DFT results

At the HISS level, an N dangling bond (backed by two Ga and one Al) with Se in place of the N near the interface of SiO2 on the polar faces of Al0.25Ga0.75N (1.1 Å into the Al0.25Ga0.75N from interface 2, the N face, (000-1), of Al0.25Ga0.75N against SiO2) (remark: one site in one model; not checked against measurements) shows a passivation reaction energy (negative if exothermic) exchanging atoms with trigonal Se and N2 molecules (Fermi level at mid-gap of Al0.25Ga0.75N) of -0.74 eV.